r2SCAN run on B2S3 (boron sulfide) [Cmc21], +1% axial strain in the [100] direction finished: calculated band gap = 2.47 eV [measured: unstrained B2S3 (phase not stated): band gap 3.7 eV]